formula, symmetry, case, theory, result
Mo1 W2 (101̄0) surface, P3̄m1, 15.4 Å thick layer, DFT (PBE), E_vac − EF 3.84 eV
Se1 Te1, P2, -, r2SCAN+rVV10, highest zone-center phonon frequency of the computed cell 208.8 cm⁻¹